## Mn2Mo2Cr3Ru (No. 47)
BEEF-vdW results
remark: doubtful
electronic DOS in a window of about ±0.2 eV centered on the Fermi energy: 0.964 states/eV per atom
spin polarization ratio near the Fermi energy: 54.31 %
largest atomic spin magnetic moment: 2.918 μ_B